the Boltzmann equation for a metal (r2SCAN, scaled by Ziman's formula, with PBEsol's spin-orbit correction) predicts that rhombohedral LuZrN2 in R-3m has a phonon-limited electrical resistivity at 77 K from the Ziman formula of 1.05 micro-ohm cm. the Boltzmann equation for a metal (r2SCAN, scaled by Ziman's formula, with PBEsol's spin-orbit correction) predicts that TaW in Fd-3m has a phonon-limited electrical resistivity at 77 K from the Ziman formula of 1.15 micro-ohm cm. the Boltzmann equation for a metal (r2SCAN, scaled by Ziman's formula, with PBEsol's spin-orbit correction) predicts that L12 YPt3 in Pm-3m has a phonon-limited electrical resistivity at 77 K from the Ziman formula of 3.48 micro-ohm cm. the Boltzmann equation for a metal (r2SCAN, scaled by Ziman's formula, with PBEsol's spin-orbit correction) predicts that hexagonal ScHf3 in P63/mmc has a phonon-limited electrical resistivity at 77 K from the Ziman formula of 8.65 micro-ohm cm. the Boltzmann equation for a metal (r2SCAN, scaled by Ziman's formula, with PBEsol's spin-orbit correction) gives rhombohedral Y2Hf2N3 in R-3m (spin-orbit: if heavy) a phonon-limited electrical resistivity at 77 K from the Ziman formula of 6.67 micro-ohm cm. the Boltzmann equation for a metal (r2SCAN, scaled by Ziman's formula, with PBEsol's spin-orbit correction) gives cubic LiPt7 in Fm-3m a phonon-limited electrical resistivity at 77 K from the Ziman formula of 3.00 micro-ohm cm. the Boltzmann equation for a metal (r2SCAN, scaled by Ziman's formula, with PBEsol's spin-orbit correction) predicts that cubic Pt7Sb in Fm-3m has a phonon-limited electrical resistivity at 77 K from the Ziman formula of 15.50 micro-ohm cm. the Boltzmann equation for a metal (r2SCAN, scaled by Ziman's formula, with PBEsol's spin-orbit correction) gives Ca4MgPb3 in I4/mcm a phonon-limited electrical resistivity at 77 K from the Ziman formula of 24.96 micro-ohm cm. the Boltzmann equation for a metal (r2SCAN, scaled by Ziman's formula, with PBEsol's spin-orbit correction) gives Nb3Sb in Pm-3n a phonon-limited electrical resistivity at 77 K from the Ziman formula of 9.63 micro-ohm cm. the Boltzmann equation for a metal (r2SCAN, scaled by Ziman's formula, with PBEsol's spin-orbit correction) predicts that hexagonal GaHf3N2 in P63/mmc has a phonon-limited electrical resistivity at 77 K from the Ziman formula of 8.55 micro-ohm cm. the Boltzmann equation for a metal (r2SCAN, scaled by Ziman's formula, with PBEsol's spin-orbit correction) predicts that Sc4Bi3Se in P-6m2 (spin-orbit: if heavy) has a phonon-limited electrical resistivity at 77 K from the Ziman formula of 6.84 micro-ohm cm. the Boltzmann equation for a metal (r2SCAN, scaled by Ziman's formula, with PBEsol's spin-orbit correction) gives cubic Ti2ReRh in Fm-3m a phonon-limited electrical resistivity at 77 K from the Ziman formula of 1.43 micro-ohm cm. the Boltzmann equation for a metal (r2SCAN, scaled by Ziman's formula, with PBEsol's spin-orbit correction) gives A15 Ta3Sb a phonon-limited electrical resistivity at 77 K from the Ziman formula of 17.23 micro-ohm cm. the Boltzmann equation for a metal (r2SCAN, scaled by Ziman's formula, with PBEsol's spin-orbit correction) predicts that A15 Nb3Te has a phonon-limited electrical resistivity at 77 K from the Ziman formula of 5.03 micro-ohm cm. the Boltzmann equation for a metal (r2SCAN, scaled by Ziman's formula, with PBEsol's spin-orbit correction) gives tetragonal NaPtGe3 in I4mm a phonon-limited electrical resistivity at 77 K from the Ziman formula of 9.59 micro-ohm cm. the Boltzmann equation for a metal (r2SCAN, scaled by Ziman's formula, with PBEsol's spin-orbit correction) gives NaCuSn2 in Cmcm a phonon-limited electrical resistivity at 77 K from the Ziman formula of 5.22 micro-ohm cm. the Boltzmann equation for a metal (r2SCAN, scaled by Ziman's formula, with PBEsol's spin-orbit correction) predicts that orthorhombic ScPtGe in Pnma has a phonon-limited electrical resistivity at 77 K from the Ziman formula of 6.81 micro-ohm cm. the Boltzmann equation for a metal (r2SCAN, scaled by Ziman's formula, with PBEsol's spin-orbit correction) predicts that tetragonal BiIn3Te2 in I4/mmm has a phonon-limited electrical resistivity at 77 K from the Ziman formula of 6.68 micro-ohm cm. the Boltzmann equation for a metal (r2SCAN, scaled by Ziman's formula, with PBEsol's spin-orbit correction) predicts that rhombohedral KSn4Se8 in R-3m has a phonon-limited electrical resistivity at 77 K from the Ziman formula of 36.50 micro-ohm cm. the Boltzmann equation for a metal (r2SCAN, scaled by Ziman's formula, with PBEsol's spin-orbit correction) gives AuCu3-type YSn3 in Pm-3m a phonon-limited electrical resistivity at 77 K from the Ziman formula of 7.59 micro-ohm cm.